First-principles data

| crystal | space group | case | functional | remark | result | lab value |
|---|---|---|---|---|---|---|
| C14 TiCr2 | P63/mmc | (10-10) surface, 4.2 Å film | r2SCAN+rVV10 | - | workfunction 3.97 eV | - |
| Sc6O4N | C2 | - | PBEsol | - | longitudinal sound velocity vl (polycrystalline) 8.357 km/s; polycrystalline shear wave velocity 4.893 km/s; θD^el 707.2 K | - |
| Tl2HgBr4 | C2/m | - | PET-MAD-S 1.6 (machine-learned potential) | - | bulk elastic modulus 11 GPa | - |
| Zr3PtPd2Al3 | P31m | - | r2SCAN | - | cell parameter a 6.836 Å; c 3.943 Å | - |
| CuSbSe (100) surface | Pmn21 | 9.6 Å film | r2SCAN | - | N(E) within ~0.2 eV of EF 0.348 states/eV per atom | - |
| Au3CuIn2Sn6 (10-10) surface | P-3m1 | 11.4 Å film | r2SCAN+D3(BJ) | - | N(E) within ~0.2 eV of EF 0.383 states/eV per atom | - |
| geikielite (MgTiO3) | R-3 | W substituting for Ti, 1 in 8 | r2SCAN | - | computed largest energy gap near the Fermi level 3.333 eV; computed HOMO-LUMO gap 0.000 eV | undoped MgTiO3 (R-3): band gap = 3.7 eV (298 K) |
| Pb6S2TeSe3 | Cm | - | r2SCAN | - | polycrystalline shear wave velocity 1.794 km/s; θD^el 192.2 K | - |
| Mg2PbS3 (11-20) surface | P-3m1 | 5.7 Å film | r2SCAN+D3(BJ) | - | electron affinity χ 4.05 eV | - |
| Si4CGe3 (11-20) surface | P3m1 | 7.4 Å film | PBEsol | - | computed smallest valence-to-conduction band gap at the same k-point 0.561 eV | - |
| Y2TaNbSe8 | C2 | - | MACE-MPA-0 (machine-learned potential) | - | enthalpy of formation -1.06 eV per atom | - |
| Ru6Al4SiGe | C2/m | - | r2SCAN | - | mean atomic volume 13.1 A^3/atom | - |
| PtV2S6 | C2/m | - | HSE06+D3(BJ) | - | N(E) within ~0.2 eV of EF 0.122 states/eV per atom | - |
| Cr3Co | Immm | - | r2SCAN | - | N(E) within ~0.4 eV of EF 0.897 states/eV per atom; spin polarisation of the electronic states near the Fermi level 15.26 %; max. atomic spin moment ms 1.557 μ_B | - |
| HfTiSi | Pnma | - | LDA | - | N(E) within ~0.4 eV of EF 0.965 states/eV per atom | - |
| CaSn2 | - | (10-10) film, about 12 Å thick, with Pb for the outermost Sn | TASK | doubtful | workfunction 3.90 eV | - |